DFT results

tetragonal Ca2FeAlPO3 [P4/nmm] | a symmetry test for piezoelectricity | maximum piezoelectric energy-harvesting FOM (e31,f)²/(ε_0ε_r) 0.0 GPa | d_h 0.0 pC/N | highest piezoelectric charge constant in shear 0.0 pC/N | maximum thickness-shear electromechanical coupling coefficient k² 0.0 %